Compound & Space group & Case & Theory & Thermoelectric power from the band structure alone for 10¹⁹ electrons/cm³ at 600 K [μV K⁻¹] & Conductivity effective mass m*c for 10¹⁹ cm⁻³ n-type doping at 600 K [m₀] & Nv*K* (n-type, 10¹⁹ cm⁻³, 600 K) & (S²σ)_max for electron doping (CRTA, τ = 10 fs, T = 600 K) [μW/(cm K²)] & Maximum n-type power factor along the best axis at 600 K (τ = 10 fs) [μW/(cm K²)] & Thermoelectric power factor (PF) anisotropy ratio, best/worst axis, with electron doping optimized for the best axis (T = 600 K) \\
\hline
Ga4GeSb2Se & I-42m & temperature: 600, bands: hse06, doping: 19 & Boltzmann transport at a constant relaxation time (r²SCAN's bands fitted to HSE06's, with spin-orbit coupling) & -209 & 0.14 & 2.3 & 11.6 & 12.2 & 1.2 \\
CdGe2MgP4 & I-4 & temperature: 600, bands: hse06, doping: 19 & Boltzmann transport at a constant relaxation time (r²SCAN's bands fitted to HSE06's, with spin-orbit coupling) & -425 & 0.43 & 5.7 & 58.1 & 59.3 & 1.1 \\
ordered Sr0.5Ca0.5O2 & P4/mmm & temperature: 600, bands: hse06, doping: 19 & Boltzmann transport at a constant relaxation time (r²SCAN's bands fitted to HSE06's, with spin-orbit coupling) & -368 & 0.67 & 1.5 & 35.9 & 101.6 & 6.1 \\
ottemannite S3Sn2 & - & temperature: 600, bands: hse06, doping: 19 & Boltzmann transport at a constant relaxation time (r²SCAN's bands fitted to HSE06's, with spin-orbit coupling) & -470 & 0.57 & 6.2 & 47.2 & 63.3 & 2.9 \\
K2ThS3 (potassium thorium sulfide) & C2/m & temperature: 600, bands: hse06, doping: 19 & Boltzmann transport at a constant relaxation time (r²SCAN's bands fitted to HSE06's, with spin-orbit coupling) & -455 & 0.96 & 2.4 & 26.6 & 31.5 & 1.4 \\
Hg2CdTe3 (mercury cadmium telluride) & Cc & temperature: 600, bands: hse06, doping: 19 & Boltzmann transport at a constant relaxation time (r²SCAN's bands fitted to HSE06's, with spin-orbit coupling) & -71 & 0.09 & 0.5 & 1.7 & 1.7 & 1.0 \\
K2Te3 & Pnma & temperature: 600, bands: hse06, doping: 19 & Boltzmann transport at a constant relaxation time (r²SCAN's bands fitted to HSE06's, with spin-orbit coupling) & -417 & 0.35 & 6.8 & 42.8 & 105.0 & 405.4 \\
GeInSe3 & P-31m & temperature: 600, bands: hse06, doping: 19 & Boltzmann transport at a constant relaxation time (r²SCAN's bands fitted to HSE06's, with spin-orbit coupling) & -156 & 0.16 & 0.9 & 4.3 & 4.9 & 1.6 \\
AsCuO4Pb & P-1 & temperature: 600, bands: hse06, doping: 19 & Boltzmann transport at a constant relaxation time (r²SCAN's bands fitted to HSE06's, with spin-orbit coupling) & -379 & 0.90 & 1.1 & 17.1 & 34.1 & 4.5 \\
SrBi2Te4 (strontium bismuth telluride) & R-3m & temperature: 600, bands: hse06, doping: 19 & Boltzmann transport at a constant relaxation time (r²SCAN's bands fitted to HSE06's, with spin-orbit coupling) & -218 & 0.31 & 0.8 & 5.3 & 7.9 & 74.4 \\
zinc-blende Ge0.5Si0.5 & - & temperature: 600, bands: hse06, doping: 19 & Boltzmann transport at a constant relaxation time (r²SCAN's bands fitted to HSE06's, with spin-orbit coupling) & -400 & 0.31 & 7.0 & 44.0 & 44.0 & 1.0 \\
Na6WP4 & P63mc & temperature: 600, bands: hse06, doping: 19 & Boltzmann transport at a constant relaxation time (r²SCAN's bands fitted to HSE06's, with spin-orbit coupling) & -520 & 2.60 & 1.2 & 17.9 & 27.6 & 2.1 \\